{"formula": "K_Mo in a-MoN", "case": "site average", "xc": "r²SCAN", "remark": "a learned potential made the glass", "Bader charge of K [e]": 0.64, "volume of the Bader basin of K [Å3]": 13.1, "local magnetic moment of K [μB]": 0, "distance from K to its nearest neighbor [Å]": 2.36}
{"formula": "RhAl", "sg": "Pm-3m", "case": "potassium diffusing by the vacancy mechanism, substitutional on the Rh site, paired with V_Rh", "xc": "r²SCAN", "net Bader charge of the K atom in the transition state [e]": 0.43, "magnetic moment of K at the transition state [μB]": 0, "relaxation volume at the saddle point [Å3]": 17.6, "minimum K-Al distance at the transition state [Å]": 2.67, "minimum K-Rh distance at the transition state [Å]": 3.02}
{"formula": "ZrN", "sg": "Fm-3m", "case": "potassium diffusing by the vacancy mechanism, substitutional on the Zr site, paired with V_Zr", "xc": "r²SCAN", "net Bader charge of the K atom in the transition state [e]": 0.59, "magnetic moment of K at the transition state [μB]": 0, "relaxation volume at the saddle point [Å3]": 9.3, "minimum K-N distance at the transition state [Å]": 2.37, "minimum K-Zr distance at the transition state [Å]": 2.51}
{"formula": "additional potassium atom in the amorphous TeO2 matrix", "case": "charge state 0, averaged over cells", "xc": "r²SCAN", "remark": "a learned potential made the glass; charge or spin leaves the guest in some cells", "Bader charge of K at the highest-energy point of the migration path [e]": 0.83, "total magnetic moment at the transition state of migration [μB]": 1, "distance between K and the closest neighboring atom in the activated state of migration [Å]": 2.42, "strain energy of the glass at the transition state of migration [eV]": 3.13}
{"formula": "additional potassium atom in the amorphous TiN matrix", "case": "relaxed from the largest voids, site-averaged", "xc": "r²SCAN", "remark": "a learned potential made the glass", "electrons lost by K at the lowest-barrier hop's transition state (Bader analysis) [e]": 0.61, "VB(K) at the TS of the lowest-Ea hop [Å3]": 14.1, "magnetic moment of K at the saddle point of the lowest-barrier hop [μB]": 0, "nearest-neighbour distance of K at the saddle point of the lowest-barrier hop [Å]": 2.42}
{"formula": "one potassium atom on free-standing monolayer 1H-MoSe2 with a vacancy of one molybdenum and all its six selenium neighbours", "case": "relaxed adsorption geometry", "xc": "r²SCAN+rVV10", "Bader charge of K [e]": 0.86, "Hirshfeld magnetic moment of K [μB]": 0.00, "total spin moment M_tot [μB]": 1, "nearest-neighbour K–Se distance [Å]": 3.38}